1. trigonal Ge₅Si₂C in P3m1, No. 156: DFT (PBEsol) volume per atom 19 Å^3/atom